Simulation summary

| compound | symmetry | system | theory | remark | result |
|---|---|---|---|---|---|
| amorphous In-Ga-Zn oxide (In:Ga:Zn = 1:3:2) | - | Ga atom (neighbours O at 1.78, 1.80 and 1.86 Å; nearest metal Ga at 2.97 Å; 1.76 Å from the defect) at an O vacancy (charge +1; the missing O was bonded to 1 In and 3 Ga; nearest metals Ga at 1.6 Å, Ga at 1.8 Å, Ga at 2.3 Å, In at 2.4 Å and Ga at 3.2 Å) | LAK on r2SCAN geometries | a learned potential made the glass; this form is never the stable one in HSE06 | atomic s spin population ρs in the PAW sphere 0.031 electrons; p component of the local spin magnetization in the PAW sphere 0.064 electrons; d-projected spin population within the atomic PAW sphere 0.018 electrons |
| Cl-covered RuAl(110) (4.0 Cl/nm² on the terrace) | - | etch step *AlCl + *Cl → AlCl2(g) (the Al is an adatom, and takes Cl from the terrace), 1.00 nm² slab cell | r2SCAN+rVV10 | r2SCAN+rVV10's magnetism here may be an artefact | Al-Cl separation at the saddle point (bond formed in the reaction) 2.54 angstrom; Al-Cl separation at the saddle point (bond broken in the reaction) 2.76 angstrom; Ru-Cl separation at the saddle point (bond broken in the reaction) 3.14 angstrom; lower limit of the imaginary vibrational frequency at the transition state 109 cm⁻¹ |
| bare W(110) | - | reaction MoCp2H2 → MoH(C5H5)2* + H* (MoCp2H2 = bis(cyclopentadienyl)dihydridomolybdenum) at a full inhibitor layer of acetylacetone (enol) (bound by Hacac → C5H7O2* + ½ H2; 2.7 per nm²), 1.48 nm² cell | optB88-vdW//r2SCAN+rVV10 | not checked against measurements; a higher saddle may lie on the way; from a constrained structure, not a true saddle; other bonds change too; the inhibitors move aside, over an unknown barrier; the top may be a constrained point on the way into the layer | ETS relative to the separated reactants 2.39 eV; transition-state energy difference between the inhibited and uninhibited surfaces (inhibited − uninhibited, each at its best site) 6.65 eV |
| β-Si3N4 | - | substitutional Li on the Si site, at the chemical-potential limit giving the lowest formation energy, Δμ(Li) = -1.6 eV, Δμ(Si) = -1.6 eV (elemental references) | r2SCAN with HSE06 band edges | not checked against measurements | ΔEf(q = +3) with the Fermi energy at the VBM 6.67 eV; ΔEf(q = +2) with the Fermi energy at the VBM 7.78 eV; ΔEf(q = +1) with the Fermi energy at the VBM 8.12 eV; ΔEf(q = 0) with the Fermi energy at the VBM 7.38 eV; ΔEf(q = -1) with the Fermi energy at the VBM 8.38 eV; ΔEf(q = -2) with the Fermi energy at the VBM 10.09 eV |
| diamond-cubic Ge | Fd-3m | Hf on Ge's site, neutral, Hf relaxed off the site, like an interstitial beside a vacancy | HSE06 (partly with r2SCAN force constants) + T-matrix and Boltzmann transport | the same calculation in r2SCAN missed its lab check; rough, as its electronic state depends on the k-points | threshold defect concentration (10% decrease in lattice thermal conductivity κ_lat, 300 K) 1.2e+18 cm^-3; threshold defect concentration (50% decrease in lattice thermal conductivity κ_lat, 300 K) 2.4e+19 cm^-3 |
| AlSb | F-43m, no. 216 | germanium replacing aluminum at the intrinsic stacking fault on the (111) plane, in the q = +1 charge state | HSE06 on r2SCAN geometries (VASP) | not checked against measurements; uncertain by about 0.005 eV from the potential step across the fault | dopant segregation energy at the site closest to the fault plane, taken from the side of the polar fault with the lower dopant energy, negative values meaning segregation is favored 0.012 eV; dopant segregation energy at the most favorable site near the fault, taken from the side of the polar fault with the lower dopant energy, negative values meaning segregation is favored 0.006 eV |
| T-phase (P42/nmc) Hf0.5Zr0.5O2 (100) film with 8 layers of metal ions and vacuum on both sides | - | -1.5% equibiaxial strain, adsorbate-free, plane-by-plane Hf/Zr alternation, hkl relative to a 3.6 × 3.6 × 5.2 Å cell | r2SCAN+rVV10 | not checked against measurements; the film left that phase as it relaxed, and what it became depends on the search; the k-mesh can miss a band edge | ionisation energy (mean of both faces) 5.84 eV; electron affinity averaged over both surfaces 1.94 eV; calculated bandgap energy (counting any surface states) 3.91 eV |
| amorphous TiO2 with 4.1 OH per nm² | - | dicarbonyl(methylcyclopentadienyl)(nitrosyl)molybdenum adsorbed, 1.46 nm² cell | r2SCAN+rVV10 | one patch of a glass that a learned potential made | change in surface dipole moment per simulation cell upon adsorption (positive when its positive end faces outward) 0.38 e Å; ZPVE contribution to the adsorption energy 0.03 eV; harmonic-limit adsorption entropy at 250 °C, 1 bar -197 J/(mol K) |
| TiN(001)/a-Al2O3/TiN(001) stack with 5.2 extra O atoms per nm² | - | Al atom (bonded to 4 O at 1.73 to 1.79 Å; 5.0 Å into the amorphous Al2O3 from the electrode's outer plane) in a stack | r2SCAN ΔSCF | atoms' shifts narrowly missed their lab check; one small model of the interface; the stack has a lower, rebuilt form; the shift's zero is unsure by a few tenths of an eV; the frozen core made Al's shifts 12% off in test molecules | ΔBE(Al 2p) vs. the mean in amorphous Al2O3 at 3–5.5 Å from the metal 0.61 eV |
| amorphous Al2O3 with 7.2 OH per nm² | - | F atom (bonded to Mo; accepting an H bond from O; F-Mo 1.95 Å) of intact adsorbed MoF6, coverage 0.90 per nm² | HSE06 ΔSCF on r2SCAN+rVV10 geometries | not checked against measurements; one small patch, and a learned potential made the glass; the surface is metastable, as it has a lower form; includes a rearrangement of the slab; at best metastable, as a reacted form is lower; a bond of the surface opens | F 1s core-level shift with respect to Mo-bound F in gaseous MoF6 -3.67 eV |
| gas-phase dissociative ionization e⁻ + Hf(SiH3)(OMe)3 → Hf(SiH3)(OMe)2 + OCH3⁺ (rearranged) + 2 e⁻ | - | - | B2GP-PLYP-D3(BJ)//ωB97X-D3(BJ) | not checked against measurements | Eth (thermochemical, 0 K) 12.72 eV |
| SiHF3 adsorbate on the Si termination of hexagonal MoSi2(10-11) | - | - | r2SCAN+rVV10//rev-vdW-DF2 | the same calculation in rev-vdW-DF2 missed its lab check on binding energies | ΔG_ads (harmonic approximation, 200 °C, 10 Pa) 0.83 eV; ΔG_ads (harmonic approximation, 300 °C, 10 Pa) 1.04 eV; ΔG_ads (harmonic approximation, 400 °C, 10 Pa) 1.25 eV |
| SiO2 (amorphous) | - | one Ar atom, single-cell bottleneck in a ring containing 8 silicon and 8 oxygen atoms, center-to-nearest-atom distance 2.03 Å in the pristine glass, closest approach 2.62 Å between Ar and O, evaluated at the transition state | r2SCAN+rVV10 | a learned potential made the glass | Ar Bader charge 0.00 e; maximum atomic displacement of the glass 0.65 angstrom; strain energy stored in the glass 0.67 eV |
| clean copper (111) surface | - | reaction [CH3S]* + HfCp(NMe2)3 → NMe2* + [CH3S]Hf(C5H5)(NMe2)2 (HfCp(NMe2)3 = (cyclopentadienyl)tris(dimethylamido)hafnium) at a full inhibitor layer of methanethiol (bound by MeSH → CH3S* + ½ H2; 6.1 per nm²), less one molecule per cell,, 1.48 nm² slab cell, gas phase at 10 Pa | transition-state theory on r2SCAN+rVV10 | not checked against measurements; with estimated vibrations | log₁₀ of the Arrhenius prefactor for the surface reaction starting from the adsorbed state, in s⁻¹, at 250 °C 12.7; log10 k_fwd (k_fwd in s⁻¹, adsorbed reactant) at 250 °C -0.8 |
| Mo_Nb in a-Ni60Nb40 | - | mean across local environments, one per site | RPBE on r2SCAN geometries | not checked against measurements; a learned potential made the glass; only 2 sites gave a value; sites were chosen for an easy hop of the host's atom | Em into a neighbouring V_Nb 1.19 eV |
| hexagonal GaN | - | Fe interstitial defect, charge +2, spin 2, about Cs symmetry, nucleus: Ga with 4 N at 1.85 to 2.07 Å and 1 Fe at 2.40 Å, 2.4 Å from the atom with the most spin, mean of 2 alike | r2SCAN on HSE06 geometries | - | ⁶⁹Ga quadrupole coupling constant -46.1 MHz; N↑ − N↓ in the atom's Voronoi cell -0.001 electrons |